DFT results

Compound & Symmetry & Method & Result \\
\hline
Y3NiAl3Sn2 & P-62m & r²SCAN & field gradient Vzz (Y) -0.74 ×10²¹ V/m²; field gradient's asymmetry (Y) 0.18; field gradient Vzz (Ni) 1.30 ×10²¹ V/m²; field gradient's asymmetry (Ni) 0.00; quadrupole coupling size (Ni) 5.10 MHz; highest NQR line (Ni) 2.55 MHz \\
Ni2GaAl3 & P-4m2 & r²SCAN & field gradient Vzz (Ni) -0.03 ×10²¹ V/m²; field gradient Vzz (Ga) 0.37 ×10²¹ V/m²; field gradient's asymmetry (Ga) 0.00; quadrupole coupling size (Ga) 1.53 MHz; highest NQR line (Ga) 0.765 MHz \\
YSc4Al5 & P4/mmm & r²SCAN & field gradient Vzz (Y) -1.56 ×10²¹ V/m²; field gradient's asymmetry (Y) 0.00 \\
Sr$_{2}$GeS$_{4}$ & P2$_{1}$/m, No. 11 & r2SCAN+rVV10 & field gradient Vzz (Ge) 1.23 ×10²¹ V/m²; field gradient's asymmetry (Ge) 0.21; quadrupole coupling size (Ge) 5.82 MHz; highest NQR line (Ge) 0.967 MHz \\
Sc$_{2}$CuAl & Amm2, No. 38 & r²SCAN & field gradient Vzz (Cu) 4.69 ×10²¹ V/m²; field gradient's asymmetry (Cu) 0.20; quadrupole coupling size (Cu) 25.0 MHz; highest NQR line (Cu) 12.6 MHz; field gradient Vzz (Al) 3.00 ×10²¹ V/m²; field gradient's asymmetry (Al) 0.15 \\
Ti2Nb2In & C2/m & r²SCAN & field gradient Vzz (Ti) 1.72 ×10²¹ V/m²; field gradient's asymmetry (Ti) 0.71; quadrupole coupling size (Ti) 10.2 MHz; highest NQR line (Ti) 2.08 MHz; field gradient Vzz (Nb) 6.54 ×10²¹ V/m²; field gradient's asymmetry (Nb) 0.32 \\
La$_{2}$PtAg & P4/mmm, No. 123 & r²SCAN & field gradient Vzz (La) 0.50 ×10²¹ V/m²; field gradient's asymmetry (La) 0.00; quadrupole coupling size (La) 2.48 MHz; highest NQR line (La) 0.531 MHz; field gradient Vzz (Ag) 2.18 ×10²¹ V/m²; field gradient's asymmetry (Ag) 0.00 \\
Sn3Ge & P-4m2 & r²SCAN & field gradient Vzz (Ge) -0.42 ×10²¹ V/m²; field gradient's asymmetry (Ge) 0.00; quadrupole coupling size (Ge) 1.98 MHz; highest NQR line (Ge) 0.330 MHz \\
K$_{9}$BiP$_{4}$S$_{16}$ & P2$_{1}$2$_{1}$2, No. 18 & r2SCAN+rVV10 & field gradient Vzz (Bi) 4.75 ×10²¹ V/m²; field gradient's asymmetry (Bi) 0.17; quadrupole coupling size (Bi) 48.4 MHz; highest NQR line (Bi) 8.05 MHz \\
Ba$_{3}$InTe$_{2}$O$_{9}$ & P$\bar{3}$m1, No. 164 & r²SCAN & field gradient Vzz (In) 2.21 ×10²¹ V/m²; field gradient's asymmetry (In) 0.00; quadrupole coupling size (In) 41.3 MHz; highest NQR line (In) 6.89 MHz; field gradient Vzz (Te) -3.31 ×10²¹ V/m²; field gradient's asymmetry (Te) 0.00 \\
Ba$_{2}$LaPtO$_{6}$ & Fm$\bar{3}$m, No. 225 & r²SCAN & field gradient Vzz (Ba) 0.00 ×10²¹ V/m²; field gradient Vzz (La) 0.00 ×10²¹ V/m²; field gradient Vzz (Pt) 0.00 ×10²¹ V/m²; field gradient Vzz (O) 8.68 ×10²¹ V/m²; field gradient's asymmetry (O) 0.00; quadrupole coupling size (O) 5.37 MHz \\
Cu$_{6}$GeWSe$_{8}$ & P6$_{3}$mc, No. 186 & r²SCAN & field gradient Vzz (Ge) -0.26 ×10²¹ V/m²; field gradient's asymmetry (Ge) 0.00; quadrupole coupling size (Ge) 1.25 MHz; highest NQR line (Ge) 0.208 MHz; field gradient Vzz (W) 2.08 ×10²¹ V/m²; field gradient's asymmetry (W) 0.00 \\
PbAc2Br2 & R-3m & r2SCAN+rVV10 & field gradient Vzz (Pb) -0.103 ×10²¹ V/m²; field gradient's asymmetry (Pb) 0.00; field gradient Vzz (Ac) 11.5 ×10²¹ V/m²; field gradient's asymmetry (Ac) 0.00; field gradient Vzz (Br) -4.30 ×10²¹ V/m²; field gradient's asymmetry (Br) 0.00 \\
Ca$_{7}$Mg$_{2}$N$_{6}$ & C2/m, No. 12 & r²SCAN & field gradient Vzz (Mg) 0.95 ×10²¹ V/m²; field gradient's asymmetry (Mg) 0.78; quadrupole coupling size (Mg) 4.58 MHz; highest NQR line (Mg) 1.26 MHz \\
C$_{16}$H$_{13}$NO & P$\bar{1}$, No. 2 & r2SCAN+rVV10 & field gradient Vzz (O) -12.8 ×10²¹ V/m²; field gradient's asymmetry (O) 0.53; quadrupole coupling size (O) 7.92 MHz; highest NQR line (O) 2.26 MHz; field gradient Vzz (N) -6.25 ×10²¹ V/m²; field gradient's asymmetry (N) 0.31 \\
Hf$_{2}$Co$_{2}$Ir & P4/mbm, No. 127 & r²SCAN & field gradient Vzz (Hf) -8.07 ×10²¹ V/m²; field gradient's asymmetry (Hf) 0.24; quadrupole coupling size (Hf) 657 MHz; highest NQR line (Hf) 140 MHz; field gradient Vzz (Co) 3.15 ×10²¹ V/m²; field gradient's asymmetry (Co) 0.65 \\